Computed values

[HSE12] As₂S₃ (arsenious sulfide) in No. 62, lattice fixed to that of Sb₂S₃: theoretical minimum direct band gap = 1.649 eV; vs expt.: unstrained As2S3 (phase not stated): smallest direct gap 2.9 eV (single crystal, optical absorption and reflectivity)
[GGA-PBEsol] ordered CaTiSn₀.₅Si₀.₅O₅ in No. 5, +0.75% (010) biaxial strain: theoretical minimum direct band gap = 2.730 eV
[HSE] In3GaP2Sb2 in C2, +2% biaxial strain in the (100) plane: theoretical minimum direct band gap = 0.615 eV, strain energy = 5.848 meV per atom, average in-plane normal stress (+ tensile, − compressive) = 1.613 GPa
[evGW@r2SCAN] Ca₃N₂ (tricalcium dinitride) in No. 164: theoretical minimum direct band gap = 3.307 eV; vs expt.: Ca3N2 (α, anti-bixbyite, Ia-3): band gap 1.55 eV